Calculated properties

DFT-PBEsol run on MoCo2B4 (space group Immm) (remark: not checked against measurements) finished: electron-phonon coupling constant λ = 0.172, λtr along the a axis = 0.160, transport electron-phonon coupling constant λtr along b = 0.198, λtr,c = 0.168, logarithmic mean phonon energy, ω_log = 35.2 meV